First-principles data

cyclo[C(CH2CH3)CH2CH2CH2CH2] adsorbed on Ni/Si-terminated NiSi(010) (axes b < a < c) / rev-vdW-DF2 (remark: this method missed its lab check) / energy of formation from CH₄(g) and H₂(g) 4.12 eV
interstitial O in amorphous In-Zn oxide (In:Zn = 1:3), at a site where it rests at charge 0 as a peroxide ion, with O bonded to Zn at 2.00 Å, Zn at 2.08 Å, Zn at 2.22 Å, and O bonded to Zn at 2.04 Å, In at 2.13 Å, Zn at 2.13 Å, Fermi level at the conduction band minimum, against ½O2 / HISS (remark: a learned potential made the glass; not checked against measurements, and a related check on crystals missed; a single hole may be bound too weakly; one site in one model; a lower form of another sort isn't counted) / charged-state formation energy (q = -1) 0.22 eV
interstitial hydrogen in amorphous indium gallium zinc oxide (In:Ga:Zn = 2:1:1), mean over sites, Fermi level at the conduction band minimum, against ½H2 / r²SCAN (remark: a learned potential made the glass; not checked against measurements) / charged-state formation energy (q = +1) -0.97 eV / formation energy of the defect with charge -1 (non-hydride configurations excluded at charge -1) 1.38 eV
interface-adjacent O vacancy in the Al₂O₃/In₀.₅Ga₀.₅As(001) heterostructure with a cation-terminated In₀.₅Ga₀.₅As surface, 0.0 Å into the amorphous Al2O3 from interface 2, the lower cation-terminated (001) face of In0.5Ga0.5As against Al2O3, at a site bonded to 1 Al + 1 Ga + 1 In, Fermi level at the VBM of In0.5Ga0.5As, against O2 molecules / HISS (remark: one site in one model; a lower structure may be missing; not checked against measurements) / ΔHf (q = +2) 1.03 eV
extra hydrogen atom in an interstitial position near the boundary between Al₂O₃ (amorphous) and In₂O₃(001) (bixbyite), 7.3 Å into the bixbyite In2O3 from interface 1, bonded to 1 O at charge +1, bonded to 2 In at charge -1, Fermi level at the VBM of bixbyite In2O3, against H2 molecules / HISS (remark: one site in one model; its depth differs with its charge; not checked against measurements) / ΔHf (q = +1) -3.39 eV
interstitial-type H defect near the boundary of non-crystalline HfO₂ on non-crystalline InGaZnO₄, 1.9 Å into the amorphous InGaZnO4 from interface 1, bonded to 1 O at charge +1, bonded to 1 O at charge -1, Fermi level at the VBM of amorphous InGaZnO4, against H2 molecules / r²SCAN (remark: one site in one model; the H stays a proton, with its electrons on the stack's own atoms; not checked against measurements) / ΔHf (q = -1) 2.65 eV
SiH3SiH2 adsorbed on Si-terminated tetragonal MoSi2(112) precovered with 16.9 Si per nm², 1.24 nm² cell / RPBE//rev-vdW-DF2 (remark: the same calculation in rev-vdW-DF2 missed its lab check on clean surfaces; the surface itself rearranges; the layer rearranges into a lower form than its reference; the layer has a lower arrangement that the search missed) / energy of formation from SiH₄(g) and H₂(g) -0.26 eV / change in adsorption energy relative to the clean surface (positive = weaker binding) 0.11 eV
SiH₂SiH₂/HfSi(210) adsorption system (Si-terminated surface, crystal axes chosen so that b < c < a) / rev-vdW-DF2 (remark: this method missed its lab check) / energy of formation from SiH₄(g) and H₂(g) -1.72 eV
Rh(CH₃)(PF₃)₂/Rh(211) / rev-vdW-DF2 (remark: this method missed its lab check; some starts fell apart, so it may be short-lived) / formation energy with Rh(s), CH₄(g), HF(g), PH₃(g) and H₂(g) as reference species -5.15 eV
interstitial fluorine in amorphous indium gallium zinc oxide (In:Ga:Zn = 5:1:6), at a site where it rests at charge -1 as a fluoride ion, with F bonded to Ga at 2.02 Å, In at 2.32 Å, Zn at 2.46 Å, Fermi level at the conduction band minimum, against ½F2 / r²SCAN (remark: a learned potential made the glass; not checked against measurements; one site in one model; includes a lasting rearrangement of the glass) / charged-state formation energy (q = -1) -3.16 eV
BC on Ni-terminated δ-Ni₂Si(100), indexed with b < a < c / RPBE//rev-vdW-DF2 (remark: the same calculation in rev-vdW-DF2 missed its lab check) / E_form (ref. BH₃(g), CH₄(g), H₂(g)) 2.00 eV
COH/Mo(321) / rev-vdW-DF2 (remark: this method missed its lab check) / E_form (ref. CH₄(g), H₂O(g), H₂(g)) 0.94 eV
interstitial O in amorphous In-Zn oxide (In:Zn = 1:1), at a site where it rests at charge 0 as a peroxide ion, with O bonded to Zn at 2.12 Å, In at 2.19 Å, and O bonded to In at 2.25 Å, In at 2.34 Å, In at 2.55 Å, Fermi level at the conduction band minimum, against ½O2 / HSE06 (relaxed in HSE06) (remark: a learned potential made the glass; not checked against measurements, and a related check on crystals missed; one site in one model) / charged-state formation energy (q = 0) 0.65 eV
tmm adsorbed on Ru(10-11), tmm: trimethylenemethane / rev-vdW-DF2 (remark: this method missed its lab check) / energy of formation from CH₄(g) and H₂(g) 2.02 eV
SiH adsorbed on the Si-terminated Mo₅Si₃(110) surface / optB88-vdW//rev-vdW-DF2 (remark: the same calculation in rev-vdW-DF2 missed its lab check) / energy of formation from SiH₄(g) and H₂(g) -0.45 eV
near-interface C_Si defect in SiO₂/4H-SiC(11̄00), 1.1 Å into the 4H-SiC from interface 1, at a site bonded to 3 C + 1 O, Fermi level at the VBM of 4H-SiC, against graphite and Si / HSE (remark: one site in one model; includes a wider rearrangement of the stack; its rebonding leaves an atom further out short of a bond; not checked against measurements) / ΔHf (q = +2) 4.72 eV